Computed values

Formula	System	Functional	Remark	Result
gaseous AuCl	name: gold monochloride	ωB97M-V//ωB97X-D3(BJ)	-	cation energy change on optimisation from the neutral molecule's geometry 0.00 eV; ΔE_relax (anion, neutral geometry → anion geometry) -0.13 eV
monoclinic (P21/c) HfO2 with Al on 6.25% of the cation sites, Ce on 3.12% of the cation sites and compensating vacancies on 1.56% of the O sites	stress-free, one quasi-random Hf29Al2CeO63 cell	PBEsol	not checked against measurements	energy difference from the polar Pca2_1 phase, E − E(Pca2_1) -48.4 meV per formula unit
hydroxylated m-ZrO2(-111) with 4.5 bridging OH/nm²	reaction O-[C4H12NSi]* + Ru(EtCp)2 → O-Ru(EtCp)* + [C4H12NSi]EtCp* (Ru(EtCp)2 = bis(ethylcyclopentadienyl)ruthenium) at a full inhibitor layer of bis(dimethylamino)dimethylsilane (bound by SiMe2(NMe2)2 + H* → SiC4H12N* + C2H7N; 2.3 per nm²), less one molecule per cell,, 1.33 nm² cell, gas at 10 Pa	transition-state theory on optB88-vdW//r2SCAN+rVV10	not checked against measurements; from a constrained structure, not a true saddle; with estimated vibrations	log10 of the first-order rate constant for reaction of the adsorbed species, in s⁻¹, at 250 °C -51.6
breakdown of Ru(C2H5)(CO)2 already adsorbed on ruthenium (10-15) into Ru(CO)2* and C2H5*	-	optB88-vdW//rev-vdW-DF2	this method puts whole depositions too far uphill	Δ_rE for separately adsorbed species -0.07 eV